DFT results

Calculations on FeMoCoPt (space group P4/nmm, tetragonal) (1 + 1 superlattice) with PBEsol yield a density of states within about 0.4 eV of the Fermi level of 0.949 states/eV per atom, a spin polarisation near the Fermi level of -12.27 % and a largest spin moment on one atom of 2.623 μB. With r²SCAN, we obtain for VIr2 (space group C2/m) a density of states within about 0.4 eV of the Fermi level of 0.878 states/eV per atom. Calculations on cadmium metasilicate (space group Pm-3m, cubic) with r²SCAN yield a formation energy of -2.04 eV/atom. Measurements on CdSiO3 (monoclinic, P21/c) find a formation enthalpy of -1189 kJ/mol (298 K). Calculations on WMoRuRh (space group P4mm, tetragonal) (3 + 3 superlattice) with PBEsol yield a density of states within about 0.4 eV of the Fermi level of 0.783 states/eV per atom. With LAK, we obtain for SiGeO<sub>4</sub> (space group P222<sub>1</sub>, orthorhombic) (4 + 4 superlattice) a hole mass (harmonic mean over directions) of 4.525 m_e. With HSE06, we obtain for Co<sub>2</sub>NiPtCu<sub>6</sub> (space group Pm, monoclinic) (remark: doubtful: it includes the strain energy of another functional's geometry) a formation energy of -0.02 eV/atom. With PBEsol, we obtain for Y2SnGe (space group C2/m) (4 + 4 superlattice) a formation energy of -0.90 eV/atom. With PET-OMat-S (machine-learned potential), we obtain for PtAuAl (space group Cmme, orthorhombic) (2 + 2 superlattice) a shear modulus (Hill average) of 27.99 GPa, a Young's modulus (Hill average) of 79.06 GPa, a Poisson's ratio (Hill average) of 0.412, a longitudinal speed of sound in a polycrystal of 3.583 km/s, a transverse speed of sound in a polycrystal of 1.384 km/s and an elastic Debye temperature of 185.9 K.